DFT results

Calculations on LaCu2Ga3 (P6/mmm) (+1.6% biaxial strain in the (10-10) plane) with r²SCAN yield a lattice parameter c of 4.168 Å, a ρ of 7.464 g/cm3, an average nearest-neighbor distance ⟨d$_{NN}$⟩ of 2.679 Å, a shortest Cu–neighbor distance in the first coordination shell of 2.575 Å, a distance from copper to the furthest atom in its first coordination sphere of 2.620 Å and a strain perpendicular to the (10$\bar{1}$0) plane of -1.179 %.